Calculated properties

K₃VSe₄ (I4̄2m) | HSE | calculated E_gap: 2.3 eV
BaCN₂ (R3̄m) | HSE | calculated E_gap: 4.0 eV
Ag₂In₂Se₃S (C2) | G0W0 with spin-orbit coupling | calculated E_gap: 1.2 eV
Zn2GeSe4 (I-42m) | r²SCAN | calculated E_gap: 2.0 eV
zircon-type YCrO₄ | r2SCAN+U | calculated E_gap: 0.4 eV
alpha-Y2Si2O7 (P-1) | evGW0 | calculated E_gap: 7.9 eV
SnS₂ (Fd3̄m) | DD-r2SCANH with spin-orbit coupling | calculated E_gap: 2.5 eV; vs measured: SnS2 (P-3m1): band gap 2.2 eV (298 K, direct)
AgGa₁₅Se₄₀ (P1) | HSE | calculated E_gap: 0.7 eV
In7AlAs8 (F-43m) | DD-r2SCANH with spin-orbit coupling | calculated E_gap: 0.7 eV
TmRhZn (Pnma) | r²SCAN (remark: 4f levels left out) | calculated E_gap: 0.0 eV
Ag8MgAs7Se16 (P-1) | r2SCANh | calculated E_gap: 0.0 eV
CsAsTe2 (P21/c) | HSE | calculated E_gap: 1.1 eV